LDA predicts that Ga$_2$Al$_4$PNAs$_4$ (Cm, #8) (remark: doubtful: it includes the strain energy of another functional's geometry) has a mixing energy relative to GaAl$_2$NAs$_2$ and GaAl$_2$PAs$_2$ in the Imm2 structure of 19.93 meV per atom.